Computed values

* Ca2AuAs (space group Fm-3m), biaxially strained by +3% in the (110) plane, cell otherwise fixed: PBE (remark: without LO-TO splitting) ω_max(Γ) 180 cm^-1
* ordered AlSb0.25As0.75 (space group P-43m): r2SCAN (remark: without LO-TO splitting) ω_max(Γ) 393 cm^-1